Simulation summary

Task: estimate the HSE result for a substitutional Cl impurity at the O site (ClO) in ceria (CeO2) in #225 (remark: this charge state isn't settled).
Answer: dNN(Cl–Ce) at q = +1 2.63 angstrom, distance of the Cl atom from the lattice site, charge +1 0.00 angstrom, dNN(Cl–Ce) at q = 0 2.61 angstrom and distance of the Cl atom from the lattice site, charge 0 0.07 angstrom